1. CdZn3Se2Te2 (Pm), -3.6% biaxial strain in the (010) plane: DFT-PBEsol (remark: without LO-TO splitting) top optical phonon 229 cm⁻¹
2. SnHgZn3S3Te2 (Cm): MACE-MPA-0+D3(BJ) (machine-learned potential) energy of formation -0.4 eV per atom
3. SrCu3O4 (Cmmm), -1.5% [010] uniaxial strain: DFT-PBEsol (remark: doubtful) volume 13 Å³ per atom
4. TiNb2 (Cmcm): SCAN+rVV10 volume 17 Å³ per atom
5. SrTa2S6 (P-31m): MACE-MPA-0 (machine-learned potential) elastic constant C44 10.17 GPa, highest zone-centre vibration of the computed cell 350.2 cm⁻¹, Poisson's ratio (Hill average) 0.344, longitudinal speed of sound in a polycrystal 3.700 km/s, transverse speed of sound in a polycrystal 1.804 km/s, elastic Debye temperature 205.9 K
6. CoIr3Sb4Se4 (R3): DFT-HSE06 lowest optical phonon at the zone centre (negative if imaginary) 102.4 cm⁻¹
7. CuInSn (P63mc): AM05 calculated band gap 0.0 eV
8. MnHfF6 (P-1): DFT-PBEsol net moment 0.0 μB per atom
9. InGeCrF6 (P3), +1.5% uniaxial strain along [11-20], other dimensions held: PBEsol+DMFT calculated band gap 2.1 eV
10. MgScInAl (Pmmm): DFT-PBEsol density of states within about 0.2 eV of the Fermi level 0.331 states/eV per atom, mean Fermi velocity 7.079 10⁵ m/s, shear modulus (Hill average) 52.96 GPa, Young's modulus (Hill average) 126.8 GPa, Drude plasma energy (mean over directions) 4.893 eV, resistivity times mean free path, ρλ (mean over directions) 15.99 10⁻¹⁶ Ω m²
11. h-BN (P63/mmc), at 8 GPa: r2SCAN+rVV10 lattice constant a 2.488 Å, lattice constant c 5.789 Å, density 2.656 g/cm³, mean distance to the nearest neighbour 1.436 Å, shortest distance from B to its first shell of neighbours 1.436 Å, longest distance from B to its first shell of neighbours 1.436 Å [measured: BN (hexagonal, P63/mmc) at ambient pressure: density = 2.24 g/cm³; BN (hexagonal, graphite type, P63/mmc) at ambient pressure: a = 2.51, c = 6.69 Å (298 K)]
12. Y4Pb7Ge (Cm): DFT-PBEsol (remark: doubtful) density of states within about 0.4 eV of the Fermi level 0.556 states/eV per atom
13. TiNbN2 (Pmma): DFT-PBEsol volume 10 Å³ per atom
14. YSH (P-6m2): DFT-PBEsol calculated band gap 1.5 eV
15. Rb2MnCl5Br (I4mm): GW (G₀W₀@HSE06) calculated band gap 3.2 eV
16. Y3IrAg2 (P-3m1): PET-OMAD-S (machine-learned potential) bulk modulus 91 GPa